{"compound": "Si2CN4", "space_group": "Aea2", "system": "Fe_Si defect", "method": "r2SCAN with HSE06 band edges", "remark": "such peaks were too low in GaN; this method missed its lab check on levels", "vertical emission energy for radiative hole capture by the -2 state [eV]": 3.55}
{"compound": "ordered Hf0.5Zr0.5O2", "space_group": "P21", "system": "Fe_i defect, alloy with ordered site occupancies", "method": "r2SCAN with HSE06 band edges", "remark": "a lower state may be missing; such peaks were too low in GaN", "free-to-bound emission peak (radiative electron capture, initial q = +3) [eV]": 2.66}
{"compound": "Al7BN8", "space_group": "Cm", "system": "Gd_B defect, alloy with ordered site occupancies", "method": "r2SCAN with HSE06 band edges + a polaron self-interaction correction", "remark": "the carriers may be the host's own; such peaks were too low in GaN", "free-to-bound emission peak (radiative electron capture, initial q = +1) [eV]": 4.27}